Simulation summary

A bismuth atom occupying an antimony lattice site (BiSb) in Y3SbO7 in Cmcm, #63 (sublattice concentration 1/4) was studied in hybrid DFT (HSE06), where its theoretical widest gap in the density of states around EF equals 3.639 eV and its theoretical ε(lowest unoccupied) − ε(highest occupied) equals 3.639 eV.

A neutral fluorine vacancy (VF) in rubidium cadmium nickel fluoride (Rb2CdNiF6) in Fm-3m, #225 (30-atom simulation cell) was studied in r2SCAN+rVV10 (remark: not the ground state), where its theoretical widest gap in the density of states around EF equals 0.879 eV and its theoretical ε(lowest unoccupied) − ε(highest occupied) equals 0.672 eV.

cadmium zinc sulfide (Cd3Zn4S7) in Cm, #8 was studied in hybrid DFT (HSE06), where its theoretical widest gap in the density of states around EF equals 2.637 eV and its theoretical ε(lowest unoccupied) − ε(highest occupied) equals 2.637 eV.

A silver atom occupying a cadmium lattice site (AgCd) in a sheet of cadmium diiodide (sublattice concentration 1/16) was studied in hybrid DFT (HSE06), where its theoretical widest gap in the density of states around EF equals 2.723 eV, its M_tot per cell equals 1 μ_B and its highest spin magnetic moment among all atomic sites equals 0.209 μ_B.

Ge6SSe4Te in P1, #1 was studied in hybrid DFT (HSE06), where its theoretical widest gap in the density of states around EF equals 0.490 eV and its theoretical ε(lowest unoccupied) − ε(highest occupied) equals 0.490 eV.

Within B3LYP, a cerium atom occupying a tungsten lattice site (CeW) in alpha-tungstia in P4/ncc, #130 (25% Ce-doped) is found to have a theoretical widest gap in the density of states around EF of 0.475 eV, a theoretical ε(lowest unoccupied) − ε(highest occupied) of 0.000 eV and a highest spin magnetic moment among all atomic sites of 0.305 μ_B. In experiments on WO3 (P21/c), the band gap is 2.7 eV (n-type).

Within DFT (r2SCAN), an arsenic atom occupying a selenium lattice site (AsSe) in BaAl2S2Se2 in Cccm, #66 (25% As-doped) is found to have a theoretical widest gap in the density of states around EF of 2.353 eV and a theoretical ε(lowest unoccupied) − ε(highest occupied) of 0.478 eV.

A neutral scandium-on-yttrium antisite (ScY) (site 2 of 2) in yttrium scandium indium nitride (YScInN3) in C2, #5 (48-atom simulation cell) was studied in hybrid DFT (HSE06), where its theoretical widest gap in the density of states around EF equals 2.609 eV and its theoretical ε(lowest unoccupied) − ε(highest occupied) equals 2.609 eV.

TiRuZn intermetallic in I4mm, #107 was studied in hybrid DFT (HSE06), where its theoretical widest gap in the density of states around EF equals 0.675 eV and its theoretical ε(lowest unoccupied) − ε(highest occupied) equals 0.675 eV.

A manganese atom occupying a rhodium lattice site (MnRh) in strontium yttrium rhodium oxide (Sr3YRhO6) in R-3c, #167 (sublattice concentration 1/4) was studied in hybrid DFT (HSE06), where its theoretical widest gap in the density of states around EF equals 3.090 eV, its theoretical ε(lowest unoccupied) − ε(highest occupied) equals 3.090 eV, its M_tot per cell equals 4 μ_B and its highest spin magnetic moment among all atomic sites equals 3.493 μ_B.

Ge9Si7 in P3m1, #156 was studied in hybrid DFT (HSE06), where its theoretical widest gap in the density of states around EF equals 0.872 eV and its theoretical ε(lowest unoccupied) − ε(highest occupied) equals 0.872 eV.

An arsenic atom occupying a tellurium lattice site (AsTe) in Al2GeTe in I-42d, #122 (sublattice concentration 1/10) was studied in DFT (r2SCAN), where its theoretical widest gap in the density of states around EF equals 1.296 eV and its theoretical ε(lowest unoccupied) − ε(highest occupied) equals 0.000 eV.

Within hybrid DFT (HSE06), Na2HgSnSe4 in I-4 is found to have a theoretical widest gap in the density of states around EF of 1.987 eV and a theoretical ε(lowest unoccupied) − ε(highest occupied) of 1.987 eV.

Within r2SCAN+rVV10, Sb substituting for Ge (site 2 of 3) in TiGe3O8 in Pmmm (1 in 9) (remark: doubtful) is found to have a theoretical widest gap in the density of states around EF of 2.009 eV.

Within hybrid DFT (HSE06), Si7CGe6 in R3, #146 is found to have a theoretical widest gap in the density of states around EF of 1.187 eV and a theoretical ε(lowest unoccupied) − ε(highest occupied) of 1.187 eV.

A phosphorus atom occupying a selenium lattice site (PSe) (site 2 of 5) in Cd4Zn2Se5Te in P3m1, #156 (sublattice concentration 1/15) was studied in hybrid DFT (HSE06), where its theoretical widest gap in the density of states around EF equals 1.059 eV and its theoretical ε(lowest unoccupied) − ε(highest occupied) equals 0.000 eV.

In2Ga4AlSb7 in Imm2 was studied in hybrid DFT (HSE06), where its theoretical widest gap in the density of states around EF equals 0.632 eV and its theoretical ε(lowest unoccupied) − ε(highest occupied) equals 0.632 eV.

A boron atom occupying a silicon lattice site (BSi) in TiSiC2 in P3m1, #156 (sublattice concentration 1/9) was studied in DFT (r2SCAN) (remark: doubtful: the moment doesn't fit the electron count, so bands are partly filled on this k-mesh), where its theoretical widest gap in the density of states around EF equals 1.070 eV and its theoretical ε(lowest unoccupied) − ε(highest occupied) equals 0.000 eV.

A chlorine atom occupying a sulfur lattice site (ClS) (site 4 of 6) in ScSb3S6 in P21/m, #11 (sublattice concentration 1/24) was studied in HSE06+D3(BJ), where its theoretical widest gap in the density of states around EF equals 1.152 eV and its theoretical ε(lowest unoccupied) − ε(highest occupied) equals 0.000 eV.

Neutral interstitial selenium (Se_i) in HfZr3S4Se4 in P1, #1 (24-atom simulation cell) was studied in DFT (LDA), where its theoretical widest gap in the density of states around EF equals 0.291 eV and its theoretical ε(lowest unoccupied) − ε(highest occupied) equals 0.291 eV.

Within N12, sodium strontium lanthanum bromide (NaSrLaBr6) in P3, #143 is found to have a theoretical widest gap in the density of states around EF of 2.188 eV and a theoretical ε(lowest unoccupied) − ε(highest occupied) of 2.188 eV.

A mercury atom occupying a gallium lattice site (HgGa) (site 2 of 2) in beta-gallium sesquiselenide (sublattice concentration 1/20) was studied in OFR2 (remark: doubtful: the moment doesn't fit the electron count, so bands are partly filled on this k-mesh), where its theoretical widest gap in the density of states around EF equals 1.148 eV and its theoretical ε(lowest unoccupied) − ε(highest occupied) equals 0.000 eV. In experiments on undoped Ga2Se3 (β, Cc), the band gap is 2.04 eV (77 K, indirect, electroabsorption).

Within SCAN+rVV10, PbCd3S4 in Pm is found to have a theoretical widest gap in the density of states around EF of 1.277 eV and a theoretical ε(lowest unoccupied) − ε(highest occupied) of 1.277 eV.

Within hybrid DFT (HSE06), an oxygen atom occupying a chlorine lattice site (OCl) in rubidium lithium lutetium chloride (Rb2LiLuCl6) in Fm-3m, #225 (sublattice concentration 1/24) is found to have a theoretical widest gap in the density of states around EF of 3.747 eV, a theoretical ε(lowest unoccupied) − ε(highest occupied) of 2.963 eV, a M_tot per cell of 1 μ_B and a highest spin magnetic moment among all atomic sites of 0.731 μ_B.